{"formula": "FeMg2Al3Ga3", "sg": "P-62m", "xc": "MACE-MPA-0 (machine-learned potential)", "remark": "without LO-TO splitting", "highest optical phonon frequency at Γ [cm^-1]": 283}
{"formula": "MgPbHg6Se8", "sg": "Pm", "xc": "PET-OMat-S (machine-learned potential)", "remark": "without LO-TO splitting", "highest optical phonon frequency at Γ [cm^-1]": 243}
{"formula": "TaPd3", "sg": "Pmmn", "xc": "DFT-HSE06", "remark": "without LO-TO splitting", "highest optical phonon frequency at Γ [cm^-1]": 230}
{"formula": "FeCo4Pt", "sg": "P6/mmm", "xc": "EAM (force field)", "remark": "without LO-TO splitting", "highest optical phonon frequency at Γ [cm^-1]": 313}
{"formula": "Hf8Co4As3P", "sg": "Cm", "xc": "PET-OMat-S (machine-learned potential)", "remark": "without LO-TO splitting", "highest optical phonon frequency at Γ [cm^-1]": 313}
{"formula": "IrIn2BiO8", "sg": "Cmmm", "xc": "SevenNet-l3i5 (machine-learned potential)", "remark": "without LO-TO splitting", "highest optical phonon frequency at Γ [cm^-1]": 715}
{"formula": "Zr8FeCoZn2", "sg": "I4/mmm", "xc": "DFT-PBEsol", "remark": "without LO-TO splitting", "highest optical phonon frequency at Γ [cm^-1]": 234}
{"formula": "PbSi5", "sg": "Fmm2", "xc": "MACE-MPA-0 (machine-learned potential)", "remark": "without LO-TO splitting", "highest optical phonon frequency at Γ [cm^-1]": 384}
{"formula": "Cu2CdGeTe4", "sg": "I-4", "xc": "MACE-MPA-0+D3(BJ) (machine-learned potential)", "remark": "without LO-TO splitting", "highest optical phonon frequency at Γ [cm^-1]": 193}
{"formula": "NbRuCoAl", "sg": "Pmmm", "xc": "DFT (LDA)", "remark": "without LO-TO splitting", "highest optical phonon frequency at Γ [cm^-1]": 380}
{"formula": "CsRbBrI", "sg": "P4/mmm", "case": "-2% uniaxial strain along [100]", "xc": "DFT-PBEsol", "remark": "without LO-TO splitting", "highest optical phonon frequency at Γ [cm^-1]": 88}
{"formula": "Au2Zn3Ga3", "sg": "R32", "xc": "DFT-PBEsol", "remark": "without LO-TO splitting", "highest optical phonon frequency at Γ [cm^-1]": 262}
{"formula": "CaAgPb2", "sg": "P4/nmm", "xc": "DFT (LDA)", "remark": "without LO-TO splitting", "highest optical phonon frequency at Γ [cm^-1]": 184}
{"formula": "HfVS2Se2", "sg": "P-3m1", "xc": "rVV10", "remark": "without LO-TO splitting", "highest optical phonon frequency at Γ [cm^-1]": 327}
{"formula": "CsErCdSe3", "sg": "Cmcm", "xc": "PET-OMat-S (machine-learned potential)", "remark": "without LO-TO splitting", "highest optical phonon frequency at Γ [cm^-1]": 202}
{"formula": "Cd2Hg2SeTe3", "sg": "P3m1", "xc": "MACE-MPA-0 (machine-learned potential)", "remark": "without LO-TO splitting", "highest optical phonon frequency at Γ [cm^-1]": 158}
{"formula": "LiAgBa2Te2F2", "sg": "P-4m2", "xc": "PET-MAD-S 1.6 (machine-learned potential)", "remark": "without LO-TO splitting", "highest optical phonon frequency at Γ [cm^-1]": 311}
{"formula": "AlBN2", "sg": "R3m", "case": "on the lattice of GaBN2", "xc": "DFT-HSE06", "remark": "without LO-TO splitting", "highest optical phonon frequency at Γ [cm^-1]": 993}
{"formula": "ZrMo2", "sg": "Fd-3m", "case": "on the lattice of ZrCo2", "xc": "DFT-PBEsol", "remark": "without LO-TO splitting", "highest optical phonon frequency at Γ [cm^-1]": 558}
{"formula": "Sn5C3Ge2", "sg": "P3m1", "xc": "PET-MAD-S 1.6 (machine-learned potential)", "remark": "without LO-TO splitting", "highest optical phonon frequency at Γ [cm^-1]": 596}
{"formula": "CaZn7O12", "sg": "Im-3", "xc": "PET-OMat-S (machine-learned potential)", "remark": "without LO-TO splitting", "highest optical phonon frequency at Γ [cm^-1]": 543}
{"formula": "FrK2NbO4", "sg": "I-42m", "xc": "PET-MAD-S 1.6 (machine-learned potential)", "remark": "without LO-TO splitting", "highest optical phonon frequency at Γ [cm^-1]": 778}
{"formula": "Ni2AgCu3", "sg": "P4/mmm", "xc": "EAM (force field)", "remark": "doubtful: it relaxed to a cell whose proportions differ from the given one's by over 8%; without LO-TO splitting", "highest optical phonon frequency at Γ [cm^-1]": 272}
{"formula": "AuZn2", "sg": "Immm", "xc": "PET-OMat-S (machine-learned potential)", "remark": "doubtful; without LO-TO splitting", "highest optical phonon frequency at Γ [cm^-1]": 169}
{"formula": "PrRhNiGeSb", "sg": "P4/nmm", "xc": "PET-OMat-S (machine-learned potential)", "remark": "without LO-TO splitting", "highest optical phonon frequency at Γ [cm^-1]": 248}
{"formula": "Co3AlCu2", "sg": "Amm2", "xc": "MACE-MPA-0 (machine-learned potential)", "remark": "without LO-TO splitting", "highest optical phonon frequency at Γ [cm^-1]": 292}
{"formula": "rock-salt TlCl", "sg": "Fm-3m", "case": "+1% biaxial strain in the (110) plane", "xc": "PET-OMat-S (machine-learned potential)", "remark": "without LO-TO splitting", "highest optical phonon frequency at Γ [cm^-1]": 61, "measured": "unstrained TlCl (Pm-3m): zone-centre TO phonon 63 cm⁻¹ (infrared reflectivity oscillator fit)"}
{"formula": "CAl4Br6O", "sg": "R3m", "xc": "SevenNet-0+D3(BJ) (machine-learned potential)", "remark": "without LO-TO splitting", "highest optical phonon frequency at Γ [cm^-1]": 2182}
{"formula": "LaSn2TaO6", "sg": "Fm-3m", "xc": "DFT-PBEsol", "remark": "without LO-TO splitting", "highest optical phonon frequency at Γ [cm^-1]": 854}
{"formula": "Mo3Pd5", "sg": "Pmm2", "xc": "EAM (force field)", "remark": "without LO-TO splitting", "highest optical phonon frequency at Γ [cm^-1]": 202}
{"formula": "CaNi4Sb2", "sg": "R-3m", "xc": "MACE-MPA-0 (machine-learned potential)", "remark": "without LO-TO splitting", "highest optical phonon frequency at Γ [cm^-1]": 210}
{"formula": "Y4SnBiS2", "sg": "P2/m", "xc": "DFT-PBEsol", "remark": "without LO-TO splitting", "highest optical phonon frequency at Γ [cm^-1]": 261}